crystal; space group; theory; result
monoclinic Sc5GaN6; No. 12; PET-MAD-S 1.6 (machine-learned potential); "GH 150.6 GPa; Young's modulus E in the Hill approximation 362.9 GPa; ν_VRH 0.204; longitudinal wave speed cL in a polycrystal 9.229 km s⁻¹; vt (polycrystal) 5.625 km s⁻¹; Debye temperature from elastic constants 831.6 K"
WMo2N3; P-3m1; PET-OMAD-S (machine-learned potential); "GH 205.2 GPa; Young's modulus E in the Hill approximation 515.7 GPa; C11 536.8 GPa; C12 244.3 GPa; C13 238.0 GPa; C33 682.3 GPa"